In the lab, SiO2 (P3221) shows a band gap of 8.9 eV (α-quartz). We ran HSE06@PBE on alpha-quartz silicon dioxide and found that its computed maximum gap around the Fermi energy is 7.545 eV and its computed ε(lowest unoccupied) − ε(highest occupied) is 7.545 eV.

We ran HSE06@PBE on Si(Ge)[0] (site 1 of 6) in Ge3Si4 (P1) (28 atoms/cell) and found that its computed maximum gap around the Fermi energy is 1.073 eV and its computed ε(lowest unoccupied) − ε(highest occupied) is 1.073 eV.

We ran PBE+rVV10L on NiRu3Si8 (Pm-3m) (remark: doubtful: it includes the strain energy of another functional's geometry) and found that its ΔH_mix relative to NiSi2 (Fm-3m) and RuSi2 (Fm-3m) is -40.72 meV/atom.

We ran GFN1-xTB (tight binding) on ordered In0.75Al0.125Ga0.125N (Cm) and found that its bulk modulus B_0 is 81 GPa.

We ran PBE on the (100) surface of HfZrCN (Pmn21) (4.8 Å film) and found that its computed bandgap is 0.00 eV.

When a 2D slab of Bi3SbS2Te4 (Cm) (N = 2 layers) is calculated with PBE0@PBE (remark: doubtful), the ionization potential is 5.39 eV.

When CsCd4P3 (11-20) (R-3m) (10.9-Å-thick slab) is calculated with PBEsol, the conduction band minimum below the vacuum level is 3.93 eV.

When Se(i)[0] in CdZn5Se5Te (Cm) (36-atom cell, chemical potentials of the pure elements) is calculated with r²SCAN+D3(BJ)-ATM, the formation enthalpy is 1.90 eV.

When CaPd2As2 (I4/mmm) is calculated with PBEsol, the ΔE_f is -0.75 eV per atom.

When O substituting for F (4-fold site) in SrCdF4 (R-3m) (1 in 16) is calculated with PBEsol, the total spin magnetic moment of the cell is 1 Bohr magnetons and the maximum atom-resolved spin moment is 0.760 Bohr magnetons.

When Cu(Mg) in ordered Cd0.5Mg0.5O (P3m1) (substituted fraction x = 1/9) is calculated with PBE, the total spin magnetic moment of the cell is 0.999 Bohr magnetons and the maximum atom-resolved spin moment is 0.582 Bohr magnetons.

When ordered AlAs0.5Sb0.5 (P3m1) is calculated with PET-MAD-S 1.6 (machine-learned potential), the atomic volume is 26.2 A^3/atom.

When In(Si) (next to 3 Li and 4 Si) in Li2ZnSi3 (Cm) (substituted fraction x = 1/12) is calculated with PBE, the substitution energy E_sub is -0.01 eV.

When the (100) surface of B3NP2 (Imm2) (9.0 Å film) is calculated with vdW-DF-cx (remark: doubtful: it includes the strain energy of another functional's geometry), the surface formation energy is 1.56 J/m2.

We ran PBEsol on PdPtGe2 (Pmn21) and found that its ρ is 11.59 g/cm^3, its avg. NN distance r_NN is 2.485 Å, its unit-cell edge length a is 3.640 Å, its cell length b is 5.731 Å, its lattice parameter c is 6.138 Å and its mean interatomic distance between platinum and its 10 nearest neighbouring atoms is 2.726 Å.

When W(Ta) (site 3 of 4) in Ta7TiC8 (Pmmm) (7.14% W substitution) is calculated with PBE, the density of states N(E) averaged over approximately E_F ± 0.4 eV is 0.323 states/eV per atom.